Task: estimate the optPBE-vdW result for Ta substituting for Hf in HfMn4In [F-43m] (1 in 4).
Answer: density of states within about 0.4 eV of the Fermi energy 1.507 states/eV per atom, spin polarisation near the Fermi level -4.41 %, total magnetic moment per cell 32.64 Bohr magnetons and highest spin moment of any atom 2.339 Bohr magnetons